Simulation summary

With harmonic transition-state theory on r2SCAN+rVV10//rev-vdW-DF2, we obtain for the bond scission of adsorbed CH3C(CH2)NH2 that gives CH2C(CH2)NH2* and H* on copper (111) (remark: the same calculation in rev-vdW-DF2 missed its lab check on barriers) a 200 °C forward rate constant, log10(k/s⁻¹) of 2.8, a 300 °C forward rate constant, log10(k/s⁻¹) of 4.4, a 400 °C forward rate constant, log10(k/s⁻¹) of 5.6, a 300 °C reverse rate constant per site at unit coverages, log10(k/s⁻¹) of 5.8 and a log10 of the reactive uptake coefficient per gas-surface collision at T = 300 °C of -3.1.